{"formula": "ZnO", "sg": "P42/mnm", "experiment": "ZnO (wurtzite, P63mc): bulk modulus = 144 GPa (single crystal, average computed from measured stiffnesses)", "xc": "DFT-PBEsol", "bulk modulus [GPa]": 134}
{"formula": "SnCdSe2 (tin cadmium selenide)", "case": "two-dimensional crystal", "xc": "SCAN", "electron effective mass [electron masses]": 0.32}